Simulation summary

Q: What does DFT-r2SCAN give for orthorhombic Pr3IrO7 (space group #63)?
A: The field gradient Vzz (Ir) is -31.0 ×10²¹ V/m², the field gradient's asymmetry (Ir) is 0.91, the quadrupole coupling size (Ir) is 611 MHz and the highest NQR line (Ir) is 345 MHz.

Q: What does DFT-r2SCAN give for tetragonal Ti3Fe2Rh (space group #123)?
A: The mean spins by Hirshfeld partitioning (Fe) is 1.42 μB.

Task: estimate the DFT-r2SCAN result for a neutral Sn monovacancy in tetragonal SrNi4Sn2 (space group #140) (Sn-rich) (remark: ends as Ni on Sn's site, 4.2 Å from a vacancy of Ni).
Answer: defect formation energy 2.25 eV

Task: estimate the r2SCAN + spin-orbit coupling result for tetragonal Ti3Co2Ir (space group #123).
Answer: magnetic anisotropy constant -0.29 MJ/m³ and magnetic anisotropy energy -0.075 meV per magnetic atom

Task: estimate the r2SCAN+rVV10 result for triclinic (O2)RhF6 (space group #2).
Answer: energy above hull 0.0 meV/atom, cohesive energy 3.05 eV/atom, states at Fermi level 0.27 per eV per atom, unenhanced Sommerfeld coefficient 5.85 mJ/(mol K²) and density 3.49 g/cm³

Task: estimate the DFT-HSE06 result for a Sn monovacancy in triclinic BaAg2SnSeS3 (space group #1) (remark: further charges may be stable).
Answer: transition level above valence band (-1/-2) 0.17 eV and transition level below conduction band (-1/-2) 1.04 eV

Q: What does r2SCAN+rVV10 give for hexagonal ZnBi (space group #194)?
A: The states at Fermi level with spin-orbit coupling is 0.32 per eV per atom.

Q: What does r2SCAN+rVV10 with HSE06 band edges give for Co on Mo's site in 3R-MoS2 (space group R3m)?
A: The transition level above valence band (-1/-2) is 0.95 eV and the transition level below conduction band (-1/-2) is 0.47 eV.